| crystal | symmetry | system | method | remark | initial-state Al 2p core-level binding energy shift relative to the pristine crystal for an atom 1.6 Å from the defect center [eV] | Al 2p core-electron binding energy shift ΔCEBE referenced to defect-free bulk (initial-state model, mean of 2 atoms at a distance of 2.8 Å from the defect centre) [eV] | Al 2p core-electron binding energy shift ΔCEBE referenced to defect-free bulk (initial-state model, mean of 2 atoms at a distance of 3.1 Å from the defect centre) [eV] | initial-state Al 2p core-level binding energy shift relative to the pristine crystal for an atom 3.9 Å from the defect center [eV] | initial-state Al 2p core-level binding energy shift relative to the pristine crystal for an atom 4.1 Å from the defect center [eV] | initial-state Al 2p core-level binding energy shift relative to the pristine crystal for an atom 5.8 Å from the defect center [eV] |
|---|---|---|---|---|---|---|---|---|---|---|
| zinc-blende AlAs | F-43m | C on As's site next to a vacancy of As, charge 0 | r2SCAN | such values missed their lab check, which had only other elements; one k-point can split like atoms by about 0.3 eV | 0.40 | -0.05 | 0.45 | -0.08 | 0.46 | -0.14 |